DFT results

pristine RuAl(110), surface Ru atom (bonded to 6 Al and 4 Ru, and to 3 C and Ru of the adsorbate; 0.4 Å above the adsorbate-free surface's top heavy atom) beside reacted (benzene)(1,3-cyclohexadiene)ruthenium (split into C12H13Ru (on Al and Ru) and H (on Ru)), surface coverage 1.00 nm⁻² | r2SCAN+rVV10 (remark: other products may be lower) | minimum Ru–Al bond length: 2.58 Å | distance from Ru to its farthest bonded Al neighbor: 2.84 Å | lower end of the Ru–Ru bond-length range: 2.95 Å | longest Ru–Ru bond length: 3.24 Å | shortest Ru–C bond length to the adsorbate: 2.14 Å | longest surface–adsorbate Ru–C bond: 2.43 Å